Simulation summary

[a search for surface states (r2SCAN)] Cd2CuGaSe4 [I-42m, #121] (remark: may differ on a face or cut of like energy): theoretical Eg(surface, semilocal) = 0.54 eV
[DFT-r2SCAN] CSiTi2 [P63/mmc, #194], dilute Se impurity: ΔH_sol(Se on C site) = 1.35 eV, solution energy of Se on the C site at saturation = 3.17 eV, misfit volume of substitutional selenium on the carbon sublattice = 14.2 Å³
[DFT-r2SCAN] Cr2O6V [P42/mnm, #136]: {001} Wulff area fraction = 0.0 %
[r2SCAN+rVV10] CuInSn3S8 [R3m]: theoretical band gap = 0.92 eV
[DFT-HSE06] BaSm2Te4 [Pnma, #62] (remark: 4f levels left out): theoretical band gap = 1.41 eV
[a search for surface states (r2SCAN+rVV10)] Ag2MgSnSeS3 [Cm] (remark: a learned potential puts a cut that couldn't be used 0.16 J/m² lower): theoretical Eg(surface, semilocal) = 0.69 eV
[DFT-r2SCAN] Ca16O32PtSi7 [P1, #1]: calculated density = 3.30 g/cm^3, energy above the lowest-energy combination of other phases = 54 meV per atom, E_coh = 6.04 eV per atom
[r2SCAN+rVV10] Br4Na2Zn [Pnma, #62], neutral Zn-site vacancy (V_Zn): change in net magnetic moment per vacancy = 0.00 μ_B